Task: estimate the PBEsol on r²SCAN+rVV10 geometries result for an M-phase (P21/c) ZrO2 (001) film with 6 layers of metal ions and vacuum on both sides (2×1 cell, bare, doped with 1 Mg for Zr and 1 O vacancy per 54 Å² cell, dopants in the second cation layer) (remark: not checked against measurements).
Answer: Mg incorporation energy from rock salt MgO with monoclinic ZrO2 formed 0.871 eV per Mg and change in vacuum-level discontinuity on dopant incorporation (surface near the dopants minus remote surface) -0.11 eV